compound & symmetry & case & method & remark & result \\
\hline
uncovered (111) face of CoSi2 with a terminal silicon–cobalt–silicon trilayer & - & C atom (in CH3Al; bonded to 3 H and Al) of reacted AlHMe2 (split into CH3Al (on Co and Si), H (on Co and Si) and CH3 (on Si)), areal coverage of 0.91 per square nanometer & PBEsol ΔSCF on r2SCAN+rVV10 geometries & its lab check passed, but had no case like this; other products may be lower & core-level C 1s binding energy (from the Fermi level, calibrated to one measured line) 283.23 eV \\
zinc-blende Ge0.5Si0.5 & - & Ce dopant on a Si site (CeSi) & r2SCAN with HSE06 band edges & less sure for a partly filled d or f shell; not converged with the cell's size; not checked against measurements & transition level above valence band (+1/-1) 0.55 eV; transition level below conduction band (+1/-1) 0.54 eV \\
gaseous Sn(NHMe)(NEtMe) & - & name: (ethylmethylamido)(methylamido)tin & ωB97X-D3(BJ) & - & Hirshfeld charge on the Sn atom 0.34 e; Hirshfeld charge on the methylamido ligand -0.18 e; Hirshfeld charge on the ethylmethylamido ligand -0.16 e \\
bare Ag(111) & - & ordered monolayer of the thiol C10H5F17S (R-SH → RS* + ½ H2, R = 1H,1H,2H,2H-perfluorodecyl), 2.78 molecules per nm², 1 per cell & rev-vdW-DF2 & without the metal adatoms that real thiolates bind & number of gauche bonds in the tails 0 per cell; mean number of bonds to the surface 2 per molecule; mean bond length from the molecule's S to the surface's Ag 2.52 Å \\
amorphous HfO2 with 6.7 OH per nm² & - & reaction [C4H9S]* + Hf(NMe2)4 → NMe2* + [C4H9S]Hf(NMe2)3 (Hf(NMe2)4 = tetrakis(dimethylamido)hafnium) at a full inhibitor layer of butanethiol (bound by BuSH + OH* → C4H9S* + H2O; 3.3 per nm²), less one molecule per cell,, 1.19 nm² cell, gas at 10 Pa & transition-state theory on r2SCAN+rVV10 & not checked against measurements; from a constrained structure, not a true saddle; one patch of a glass that a learned potential made; the products lie above the transition state; the top may be a constrained point on the way into the layer; with estimated vibrations & log10 of the prefactor of the reaction from the adsorbed state in s⁻¹ (250 °C) 16.0; log10 of the rate constant of the reaction from the adsorbed state in s⁻¹ (250 °C) 9.3 \\
GaAs & F-43m & Mg on Ga's site at the As core of the Lomer edge dislocation, Burgers vector 1/2⟨110⟩, line along ⟨110⟩, glide plane (001), core structure: 5/7 ring, one defect per 16.0 Å of line & HSE06 on r2SCAN geometries & not checked against measurements; the crystal between the cell's cores is strongly sheared & most stable charge state (at the core, Fermi level 47% of the way up the gap) -1 e; most stable charge state (in the bulk, Fermi level 47% of the way up the gap) -1 e \\
aqueous conversion of [Ce(H2O)8]³⁺ (square antiprismatic, doublet) to [Ce(H2O)9]³⁺ (tricapped trigonal prismatic, doublet) & - & water gained or lost referenced to the liquid & LC-ωPBE-D3(BJ)/SMD//B3LYP-D4 with no outer waters & not checked against measurements & standard Gibbs energy change at 25 °C 4.5 kJ/mol \\
a-Al2O3 with a surface OH coverage of 7.2 per nm² & - & reaction O-H* + MoCl5 → O-MoCl4* + HCl at a full inhibitor layer of hexanethiol (bound by HexSH + OH* → C6H13S* + H2O; 4.5 per nm²), 10 Pa gas pressure, 1.11 nm² cell & transition-state theory on optB88-vdW//r2SCAN+rVV10 & not checked against measurements; from a constrained structure, not a true saddle; one patch of a glass that a learned potential made; the slab has a lower form; with estimated vibrations & log10 of the net rate per site in s⁻¹, ignoring competing reactions (250 °C) -17.9; log10 of the net rate per site in s⁻¹, ignoring competing reactions (400 °C) -14.5; log10 of the net rate per site in s⁻¹, ignoring competing reactions (550 °C) -12.2 \\
gas-phase dissociation MePO3H2⁺ → CH2P(O)(OH)2 + H⁺ & - & parent molecule: methylphosphonic acid & ωB97M-V//ωB97X-D3(BJ) & not checked against measurements & dissociation energy at 0 K 7.75 eV \\
film of Al2O3 on SiO2-covered Si(001) & - & Al atom (bonded to 4 O at 1.74 to 1.80 Å; 4.5 Å into the amorphous Al2O3 from the SiO2/Al2O3 interface nearest the channel's lower face) in a stack & r2SCAN ΔSCF on HSE06 geometries & atoms' shifts narrowly missed their lab check; one small model of the interface; the frozen core made Al's shifts 12% off in test molecules & core-level Al 2p binding-energy shift (relative to the mean line inside the amorphous Al2O3) -0.43 eV \\
monoclinic zirconium oxide & P2_1/c & O interstitial (O_i), charge +1, spin 1/2, about C1 symmetry, nucleus: Zr with 8 O at 2.05 to 2.79 Å, 2.79 Å from the atom with the most spin & r2SCAN on HSE06 geometries & this charge is never the stable one; the isotropic part is numerically unsure by about 3 MHz; the isotropic part lacks core polarization; in a test radical the isotropic part was over 25% off the all-electron value & isotropic ⁹¹Zr hyperfine coupling a -4.61 MHz \\
single Ag atom on freestanding 1H-phase MoSe2 monolayer with both Se atoms removed from each of two neighbouring columns & - & as adsorbed, periodic sheet model with 77 atoms & r2SCAN+rVV10 & - & highest filled level relative to the vacuum (on the atom's side) -5.19 eV; lowest empty level relative to the vacuum (on the atom's side) -4.80 eV \\
Ga2Se3 monolayer (α-In2Se3 prototype) & - & under -2% biaxial strain, relaxed from a polar initial structure, fourfold-coordinated metal at the bottom and sixfold-coordinated metal on top & PBEsol with spin-orbit coupling & not checked against measurements & valence band maximum relative to the vacuum above (at 0.28 of the way from Γ to M) -5.823 eV; conduction band minimum relative to the vacuum above (at 0.96 of the way from Γ to M) -4.834 eV \\
PtAl intermetallic & P2_13 & substitutional N (N_Pt) in the off-centre configuration & DFT (PBEsol) & not checked against measurements; a host atom left its site as it relaxed & formation energy relative to that of N's most stable site (extreme Pt-rich limit, where a native defect costs no energy) 0.95 eV; formation energy relative to that of N's most stable site (extreme Al-rich limit, where a native defect costs no energy) 0.00 eV; formation energy relative to that of N's most stable site (chemical potentials midway between their two extremes) 0.00 eV \\
[TiF3(H2O)3] in water & - & six-coordinate octahedral, total spin 1/2 & ωB97M-V/SMD//B3LYP-D4 with no outer waters & - & HOMO energy -7.912 eV; LUMO energy (may be a diffuse state) 0.557 eV; continuum solvation energy -165.4 kJ/mol; dipole moment 8.23 D \\
InGaZnO4 (amorphous) & - & O atom (bonded to 1 In and 2 Zn; 3.68 Å from the defect) at interstitial H (charge -1; as a hydroxyl; nearest metals Zn at 2.2 Å, Ga at 2.2 Å, Ga at 2.6 Å, Zn at 2.8 Å and In at 3.1 Å) & HSE06 on r2SCAN geometries & such values missed their lab check; a learned potential made the glass; metals trap two of the electrons, and in HSE06 such forms are almost never as stable as charge +1; includes a lasting rearrangement of the glass & quadrupole coupling C_Q of ¹⁷O 6.21 MHz \\
RuAl(110) (clean surface) & - & surface Al atom (bonded to 6 Ru and 3 Al, and to N, C and Co of the adsorbate; 0.2 Å below the adsorbate-free surface's top heavy atom) beside intact adsorbed Co(CO)3(NO), areal coverage of 1.00 per square nanometer & r2SCAN+rVV10 & at best metastable, as a reacted form is lower & bond length Al-Co (to the adsorbate) 2.45 Å \\
Mn at a (10-13)[1-210] STGB in hcp Ru & - & on Ru sites, solute coverage 2.25 atoms/nm² & r2SCAN + Landauer transport & this method missed its lab check on pure metals' clean boundaries; the functionals differ widely on the added resistance; what a magnetic solute adds depends strongly on the functional; may not be converged & specific resistance added to the clean boundary's 0.078 fΩ m²; specific resistance 0.396 fΩ m²; mean electron reflection probability 41.1 %; Landauer conductance per area 1.036 ×10¹⁵ S/m² \\
amorphous In-Ga-Zn oxide (In:Ga:Zn = 1:2:1) & - & Ga atom (bonded to 5 O at 1.85 to 2.08 Å), defect-free, quenched sample 1 & LAK on r2SCAN geometries & such values missed their lab check; a learned potential made the glass & quadrupole coupling C_Q of ⁷¹Ga -22.8 MHz \\
Ti occupying Si sites at the (131) twin plane in C54 TiSi2 & - & 1.37 solute atoms per square nanometre, a-axis shortest, c-axis longest & RPBE & not checked against measurements & segregation energy from the same sort of site in bulk TiSi2 (negative if bound) (most stable site) -0.91 eV \\
dissociation of adsorbed Ni(CO)3 into adsorbed Ni(CO)2 and CO on the Si-terminated NiSi2(111) surface & - & - & rev-vdW-DF2 & the saddle has no imaginary mode on a rigid slab & Ni-C distance in the transition state (breaking bond) 2.64 Å; net Bader charge on the adsorbate in the transition state -0.50 e; zero-point correction to the forward barrier -0.02 eV \\
reaction CuO(dmap)* → Cu(dmap)* + O* on Cu(111) & - & dmap: 1-dimethylamino-2-propoxide & harmonic transition-state theory on rev-vdW-DF2 & this method missed its lab check on barriers; the saddle has no imaginary mode on a rigid slab & log10 of the forward rate constant in s⁻¹ (200 °C) 9.6; log10 of the forward rate constant in s⁻¹ (300 °C) 10.1; log10 of the forward rate constant in s⁻¹ (400 °C) 10.5; log10 of the backward rate constant in s⁻¹ (300 °C, per site at unit coverages) 11.7 \\
interstitial oxygen in amorphous gallium zinc oxide (Ga:Zn = 1:2) & - & O_a–O_b peroxo species when q = 0, r(O_a–Ga) = 1.89 Å, r(O_a–Zn) = 2.03 Å, r(O_b–Zn) = 2.05, 2.23, 2.24 Å & DFT (r2SCAN) & a learned potential made the glass; not checked against measurements, and a related check on crystals missed; a single hole may be bound too weakly; one site in one model & transition level below conduction band (0/-1) 1.19 eV; transition level below conduction band (-1/-2) 1.06 eV; transition level above valence band (0/-1) 0.35 eV; transition level above valence band (-1/-2) 0.48 eV \\
aqueous species Ce(SO4)2(H2O)6⁻ & - & tricapped trigonal prismatic, doublet, ligand bound by 3 sulfuryl O; ligand, in any protonation state: sulfate & B3LYP-D4/C-PCM with no outer waters & - & shortest bond length from Ce to the ligand's sulfuryl O 2.461 Å; longest bond length from Ce to the ligand's sulfuryl O 2.579 Å; shortest bond length from Ce to water 2.606 Å; longest bond length from Ce to water 2.643 Å \\